DFT results

## KB₃S₅ (P1), +1.2% [010] uniaxial strain
BEEF-vdW results
calculated lowest direct band-gap energy E_dir: 2.757 eV

## LaMgNi₂Ga₂ (P3̄m1), at 9 GPa
DFT-PBEsol results
mean density of states in a window of roughly ±0.2 eV centred on EF: 0.574 states/eV per atom

## GdSnN (P4/nmm)
hybrid DFT (HSE06) results
volume: 23.0 Å³ per atom

## potassium cyanide (Pmmn), sheared by +2.25% between the [001] and [100] axes
DFT-PBEsol results
calculated bandgap energy: 5.03 eV

## LaAg₂Al₂ (I4/mmm)
DFT (LDA) results
volume: 20.3 Å³ per atom

## Ba3Fe2PbSe9 (P-3m1)
DFT-PBEsol results
remark: without LO-TO splitting
maximum zone-center phonon frequency (no LO-TO splitting): 207 cm⁻¹

## SrPtSi₂ (R3̄m)
DFT (r2SCAN) results
mean density of states in a window of roughly ±0.2 eV centred on EF: 0.279 states/eV per atom
average Fermi velocity: 7.433 10⁵ m/s
free-carrier plasma energy averaged over all directions: 4.598 eV
in-plane Drude plasma frequency: 5.124 eV
ħω_p,c: 3.302 eV
orientationally averaged ρλ figure of merit: 18.59 10⁻¹⁶ Ω m²

## titanium trialuminide (Pmmm)
HSEsol results
calculated bandgap energy: 0.00 eV
observed: TiAl3 (phase not stated): band gap = 0 eV (metallic, no gap)

## Sc₂AuAg (P4/mmm)
DFT-PBEsol results
volume: 19.1 Å³ per atom

## KNaHOCl (Pm)
MACE-MPA-0 (machine-learned potential) results
formation energy: -1.67 eV per atom

## TlGaCl₂F₄ (C2/m)
r²SCAN+D3(BJ)-ATM results
⟨ε∞⟩: 3.196
static refractive index n(0) averaged over directions: 1.788

## BaCaMgAu₂ (I4̄m2)
hybrid DFT (HSE06) results
calculated bandgap energy: 0.00 eV

## Ti₂SiGeO₈ (I4̄m2)
DFT (r2SCAN) results
volume: 10.1 Å³ per atom

## DyNi₂O₆ (P3̄1m)
hybrid DFT (HSE06) results
largest atomic spin magnetic moment: 5.409 μB

## Sn3Se4Te2 (P-3m1), +1.6% uniaxial strain along [11-20]
HSE06+D3(BJ) results
calculated bandgap energy: 0.00 eV

## magnesium germanium phosphide (P4̄m2), -0.5% [100] uniaxial strain
PET-OMat-S (machine-learned potential) results
volume: 22.5 Å³ per atom

## CaLa2Te3 (P-3m1), +5.4% shear strain between [0001] and [1-100]
AM05 results
mean density of states in a window of roughly ±0.2 eV centred on EF: 0.432 states/eV per atom
E(ε) − E(0): 13.40 meV atom⁻¹
shear stress τ: 2.494 GPa

## manganese hexafluorozirconate (Fm3̄m), same cell size and shape as MnTiF₆
PET-OMat-S (machine-learned potential) results
lowest optical phonon frequency at Γ (imaginary shown as negative): -113.9 cm⁻¹

## Sn2GeSi5 (P-42m)
SevenNet-0 (machine-learned potential) results
bulk modulus B: 65 GPa

## Cu₃PSSe₃ (Cm)
DFT-PBEsol results
bulk modulus B: 80 GPa

## WIr₅Al₄ (P4/mmm)
PET-OMAD-S (machine-learned potential) results
formation energy: -0.77 eV per atom

## WMo₈ (I4/mmm), +3.6% biaxial strain parallel to (100)
DFT (r2SCAN) results
volume: 16.5 Å³ per atom

## TaMoC₂ (R3m)
RPA@r²SCAN results
remark: doubtful: it includes the strain energy of another functional's geometry
formation energy: -0.33 eV per atom

## ZnIn2Se4 (P-42m)
DFT (LDA) results
formation energy: -0.55 eV per atom